Calculated properties

Compound, System, Method, Remark, Q_Bader of C (ground state) [e], "Bader charge on C in the core-hole state, including the charge of the hole [e]", Increase in the adsorbate's Bader electron population with the core hole (an overestimate of the charge transfer), Spread of the C 1s initial-state shifts across like atoms (highest minus lowest) [eV]
"InGaZnO4 (amorphous, 6.9 surface OH per nm²)", "C atom (bonded to 2 H, C and Al; one of 3 alike) of intact adsorbed AlEt3, coverage 0.86 per nm²", r2SCAN on r2SCAN+rVV10 geometries, "one small patch, and a learned potential made the glass; the surface is metastable, as it has a lower form; at best metastable, as a reacted form is lower", -0.56, -1.28, 0.08, 0.36